Computed values

germanium-doped 4H-SiC (P6_3mc) containing 1.0×10²¹ cm⁻³ of substitutional Ge_Si (2.08% of that sublattice), charge-neutral periodic doping, hexagonal site bonded to 4 carbon atoms, cell fixed to the undoped r2SCAN lattice, dopant site symmetry 3m, no spin-orbit interaction by r2SCAN (remark: not checked against measurements; another form is close in energy, and other methods may prefer it) => change in VBM energy due to doping, with the host atom cores as reference 0.005 eV, spectral weight retained by the valence band edge 99 %, Ge share of the VB edge 0.8 %, EC(doped) − EC(undoped) with the host cores aligned 0.017 eV, unfolded spectral weight of the conduction band minimum 99 %, Ge contribution to the conduction band minimum 1.3 %
nitrogen-doped 4H-SiC (P6_3mc) containing 1.3×10²¹ cm⁻³ of substitutional N_C (2.78% of that sublattice), charge-neutral periodic doping, hexagonal site bonded to 4 silicon atoms, cell fixed to the undoped r2SCAN lattice, dopant site symmetry 3m, no spin-orbit interaction by TASK on r2SCAN geometries (remark: not checked against measurements; another form is close in energy, and other methods may prefer it) => change in VBM energy due to doping, with the host atom cores as reference -0.059 eV, spectral weight retained by the valence band edge 95 %, N share of the VB edge 0.6 %, EC(doped) − EC(undoped) with the host cores aligned -0.062 eV, unfolded spectral weight of the conduction band minimum 100 %, N contribution to the conduction band minimum 0.9 %
bulk ZnO (P63mc) in which molybdenum occupies 2.78% of the zinc positions (impurity density 1.2×10²¹ cm⁻³), non-SOC calculation, ordered array of charge-neutral dopants, undoped r2SCAN cell parameters, dopant point group 3m by r2SCAN (remark: not checked against measurements) => change in VBM energy due to doping, with the host atom cores as reference -0.007 eV, spectral weight retained by the valence band edge 80 %, Mo share of the VB edge 0.2 %, valence band edge spin splitting (minority minus majority) 0.003 eV, EC(doped) − EC(undoped) with the host cores aligned -0.055 eV, unfolded spectral weight of the conduction band minimum 98 %
GaAs:Se (F-43m, N_Se = 8.1×10²⁰ cm⁻³, 3.7% of As sites), periodic charge-neutral doping, pristine r2SCAN lattice constants, SOC not included by r2SCAN (remark: not checked against measurements) => change in VBM energy due to doping, with the host atom cores as reference -0.078 eV, spectral weight retained by the valence band edge 98 %, Se share of the VB edge 1.7 %, EC(doped) − EC(undoped) with the host cores aligned -0.137 eV, unfolded spectral weight of the conduction band minimum 89 %, Se contribution to the conduction band minimum 3.7 %
SiGe (F-43m) with B on 0.926% of the Si sites (2.2×10²⁰ cm⁻³), ordered alloy, periodic array of neutral dopants, at the undoped r2SCAN lattice, no spin-orbit coupling by r2SCAN (remark: not checked against measurements) => change in VBM energy due to doping, with the host atom cores as reference 0.026 eV, spectral weight retained by the valence band edge 100 %, B share of the VB edge 0.7 %, EC(doped) − EC(undoped) with the host cores aligned 0.018 eV, unfolded spectral weight of the conduction band minimum 100 %, B contribution to the conduction band minimum 0.2 %
heavily tin-doped β-Ga2O3 (C2/m) with dopants occupying 4.17% of the gallium sites (1.6×10²¹ atoms/cm³), charge-neutral periodic doping, site bonded to 6 oxygen atoms, cell fixed to the undoped r2SCAN lattice, dopant site symmetry m, no spin-orbit interaction by r2SCAN (remark: not checked against measurements) => change in VBM energy due to doping, with the host atom cores as reference -0.063 eV, spectral weight retained by the valence band edge 96 %, Sn share of the VB edge 0.0 %, EC(doped) − EC(undoped) with the host cores aligned -0.149 eV, unfolded spectral weight of the conduction band minimum 99 %, Sn contribution to the conduction band minimum 4.9 %
InGaZnO4 (space group R3m) doped with 1.4×10²¹ cm⁻³ Si on 11.1% of the In sites, periodically doped crystal, Ga and Zn segregated by layer, neutral dopants, cell held at the pristine r2SCAN size and shape, no spin-orbit interaction by r2SCAN (remark: not checked against measurements) => change in VBM energy due to doping, with the host atom cores as reference 0.020 eV, spectral weight retained by the valence band edge 96 %, Si share of the VB edge 0.0 %, EC(doped) − EC(undoped) with the host cores aligned -0.116 eV, unfolded spectral weight of the conduction band minimum 98 %, Si contribution to the conduction band minimum 1.6 %
SiGe:Ga (F-43m, N_Ga = 8.7×10²⁰ cm⁻³, 3.7% of Ge sites), periodically doped ordered alloy, neutral impurities, r2SCAN cell parameters from before doping, excluding SOC by HSE06 on r2SCAN geometries (remark: not checked against measurements) => change in VBM energy due to doping, with the host atom cores as reference 0.162 eV, spectral weight retained by the valence band edge 95 %, Ga share of the VB edge 4.8 %, EC(doped) − EC(undoped) with the host cores aligned 0.064 eV, unfolded spectral weight of the conduction band minimum 99 %, Ga contribution to the conduction band minimum 1.3 %
ZnO in the P63mc structure containing 8.8×10²⁰ tantalum impurities per cubic centimeter on 2.08% of the zinc lattice positions, non-SOC calculation, ordered array of charge-neutral dopants, undoped r2SCAN cell parameters, dopant point group 3m by LAK on r2SCAN geometries (remark: not checked against measurements) => change in VBM energy due to doping, with the host atom cores as reference -0.038 eV, spectral weight retained by the valence band edge 82 %, Ta share of the VB edge 0.1 %
SiGe (F-43m) with Ga on 1.56% of the Si sites (3.7×10²⁰ cm⁻³), ordered alloy, periodic array of neutral dopants, at the undoped r2SCAN lattice, no spin-orbit coupling by TASK on r2SCAN geometries (remark: not checked against measurements) => change in VBM energy due to doping, with the host atom cores as reference 0.075 eV, spectral weight retained by the valence band edge 96 %, Ga share of the VB edge 2.3 %, EC(doped) − EC(undoped) with the host cores aligned 0.031 eV, unfolded spectral weight of the conduction band minimum 99 %, Ga contribution to the conduction band minimum 0.4 %
GaN in the P63mc structure containing 9.2×10²⁰ selenium impurities per cubic centimeter on 2.08% of the nitrogen lattice positions, periodic charge-neutral doping, pristine r2SCAN lattice constants, SOC not included by HSE06 on r2SCAN geometries (remark: not checked against measurements) => change in VBM energy due to doping, with the host atom cores as reference -0.011 eV, spectral weight retained by the valence band edge 98 %, Se share of the VB edge 2.5 %, EC(doped) − EC(undoped) with the host cores aligned -0.105 eV, unfolded spectral weight of the conduction band minimum 97 %, Se contribution to the conduction band minimum 0.7 %
crystalline SiGe (F-43m) containing 6.25 Bi_Si impurities per hundred Si sites (1.5×10²¹ cm⁻³), periodically doped ordered alloy, neutral impurities, r2SCAN cell parameters from before doping, excluding SOC by HSE06 on r2SCAN geometries (remark: not checked against measurements) => change in VBM energy due to doping, with the host atom cores as reference -0.045 eV, spectral weight retained by the valence band edge 96 %, Bi share of the VB edge 5.8 %, EC(doped) − EC(undoped) with the host cores aligned -0.185 eV, unfolded spectral weight of the conduction band minimum 87 %, Bi contribution to the conduction band minimum 9.3 %